With r2SCAN meta-GGA, we obtain for orthorhombic BaSrZn5 [Pnma] an average Bader charge of Ba of 1.10 e, an average Bader charge of Sr of 1.29 e and an average Bader charge of Zn of -0.48 e.